Calculated properties

Hf4AlC3 in P63/mmc (+1% biaxial strain in the (11-20) plane) was studied in LDA, where its near-Fermi-level density of states (DOS, window half-width ≈ 0.4 eV) equals 0.234 states/eV per atom.